Calculated properties

crystal; functional; remark; interface separation energy [J/m2]
tetragonal MoSi2(001)/β-SiB3(100) stack, coincidence cell 2; r²SCAN+rVV10; this method failed a lab check: work of separation; 3.99
fcc Cu(110)/monoclinic AlNbO4(001) stack; r²SCAN+rVV10; this method failed a lab check: work of separation; 0.804